Task: estimate the rVV10 result for monoclinic ordered Tl₂S₀.₅Se₀.₅ (space group #12) (remark: without LO-TO splitting).
Answer: ω_max(Γ) 168 cm^-1

Q: What does PET-OMAD-S (machine-learned potential) give for monoclinic Sn₄Cd₃PbSe₂Te₆ (space group #6) (remark: without LO-TO splitting)?
A: The ω_max(Γ) is 138 cm^-1.

Task: estimate the rVV10 result for monoclinic C₂₈H₂₂O₂S₄ (space group #14) (pressure: 2 GPa) (remark: without LO-TO splitting).
Answer: ω_max(Γ) 3174 cm^-1

Task: estimate the PET-MAD-S 1.6 (machine-learned potential) result for orthorhombic Cs₂PdF₃Cl (space group #38) (remark: without LO-TO splitting).
Answer: ω_max(Γ) 497 cm^-1

Q: What does PET-MAD-S 1.6 (machine-learned potential) give for rhombohedral ordered Ba₀.₈Sr₀.₂Te (space group #166) (remark: without LO-TO splitting)?
A: The ω_max(Γ) is 144 cm^-1.

Q: What does rVV10 give for bromoform (CHBr₃) (space group #173) (pressure: 4.5 GPa) (remark: without LO-TO splitting)?
A: The ω_max(Γ) is 3094 cm^-1.

Q: What does PET-OMAD-S (machine-learned potential) give for Ta8Mg (space group I4/mmm) (remark: without LO-TO splitting)?
A: The ω_max(Γ) is 292 cm^-1.

Q: What does PET-MAD-S 1.6 (machine-learned potential) give for trigonal SrCu₂PbSb₂ (space group #164) (remark: without LO-TO splitting)?
A: The ω_max(Γ) is 187 cm^-1.